Simulation summary

O32Ti15Zr (space group P-4m2, no. 115) | r2SCANh | net moment: 0.00 μB per atom
CaS4Sr3 (space group Cmmm, no. 65) | DD-RSH-CAM with spin-orbit coupling | calculated excess of the least direct gap over the band gap by DD-RSH-CAM: 0.00 eV
Mo3NZn3 (space group Fd-3m, no. 227), interstitial Al atom (Al_i) | r2SCAN (remark: with one Zn atom pushed out of its site) | voltage for one added Al atom: -1.26 V | volume that one added Al atom takes up: 19.2 Å³
BiCu8Ga7O16(-111) surface (space group P1, no. 1) | r2SCAN (remark: may be polar) | surface energy: 0.70 J/m²
OScTi (space group P4/nmm, no. 129) | r2SCAN | bulk modulus: 149 GPa
MnNiP2 (space group Pmc2_1, no. 26) | r2SCAN+rVV10 | volume: 11.9 Å³ per atom
GdFe4Al8 (space group I4/mmm) | r2SCAN | mean energy of a set of vacancies: 1.94 eV
Ga3RhY2 (space group Cm, no. 8) | r2SCAN+rVV10 | volume: 19.4 Å³ per atom
AlLa3Te6 (space group Cmc2_1, no. 36) | r2SCAN+rVV10 | bulk modulus: 40 GPa
TiW3 (space group Fm-3m, no. 225), copper dissolved at low concentration | r2SCAN | heat of solution of Cu: 0.64 eV | heat of solution of Cu at saturation: 0.98 eV | change of volume by one atom of Cu: -2.4 Å³ | excess of the heat at saturation over that from the element: 0.35 eV
LaMg5Pd2 (space group Immm) | r2SCAN | energy of the cheapest swap of two unlike atoms: 1.25 eV
AsMnS3 (space group C2/m, no. 12) | r2SCAN+rVV10 | density: 3.50 g/cm³ | energy above competing phases: 90 meV/atom | cohesive energy: 3.61 eV/atom
GeN4SnZn2 (space group Pc, no. 7) | r2SCAN+rVV10 | volume: 12.3 Å³ per atom
SnSiS4 (space group I-4) | r2SCAN | bulk modulus: 21 GPa
CaFeLaO6W (space group P1, no. 1) | r2SCAN+U | energy of formation: -2.76 eV per atom
CuSbSe(001) surface (space group Pmn2_1, no. 31) | r2SCAN | surface energy: 0.36 J/m²
HfN2V(10-12) surface (space group P6_3/mmc, no. 194) | r2SCAN | ionization potential: 4.07 eV
chalcopyrite MgSiAs2 (space group I-42d) | HSE06 with spin-orbit coupling where it matters, averaged at 300 K, over all directions | mean hole mass in HSE06: 0.37 mₑ
LuTaO4 (space group P2/c), interstitial Ta | r2SCAN, against HSE06's band edges | defect's donor level, below the conduction-band bottom: 1.36 eV | defect's acceptor level, above the valence-band top: 4.69 eV | defect's deepest level, from the nearer band edge: 2.74 eV
Ca3Ga3Ni2 (space group Cmcm, no. 63) | r2SCAN | calculated band gap: 0.00 eV
rutile O2Ti (space group P4_2/mnm, no. 136) | r2SCAN | electron self-trapping energy: 0.10 eV | depth of the self-trapped electron's level: 0.72 eV | depth of the level of an electron self-trapped on Ti: 0.72 eV
CeMg2Ni9 (space group R-3m, no. 166) | r2SCAN | bulk modulus: 148 GPa
Au5NbPd6(010) surface (space group Cmmm, no. 65) | RPBE | adsorption energy of CO by RPBE: -0.70 eV | adsorption energy of COOH by RPBE: 0.02 eV | adsorption energy of CO less that of COOH by RPBE: -0.72 eV
AlCu2InS2Se2 (space group C2, no. 5) | r2SCAN | volume: 21.3 Å³ per atom
Ir2O9Sr3 (space group R-3c, no. 167) | r2SCAN | density: 7.21 g/cm³ | energy above competing phases: 26 meV/atom | cohesive energy: 5.09 eV/atom
BaC2O6Zn (space group R3, no. 146) | r2SCAN | shear modulus: 27 GPa | Young's modulus: 73 GPa
La3B2N4 (space group Immm), no spin | r2SCAN | energy of formation: -1.51 eV per atom
Bi3S6Sb(301) surface (space group P2_1/m, no. 11) | r2SCAN+D4 | surface energy: 0.34 J/m²
B2 ScCd (space group Pm-3m), no spin | r2SCAN | density: 5.99 g/cm³ | cohesive energy: 2.87 eV/atom | states at Fermi level: 0.804 per eV per atom
Ga2NiZr6 (space group P-62m, no. 189) | r2SCAN | bulk modulus: 114 GPa
Cd2PSb3Si2 (space group C2, no. 5) | r2SCAN | shear modulus: 29 GPa | Young's modulus: 73 GPa
BaO7SrTa2 (space group Immm, no. 71) | r2SCAN+rVV10 | density: 7.39 g/cm³ | energy above competing phases: -8 meV/atom | cohesive energy: 7.09 eV/atom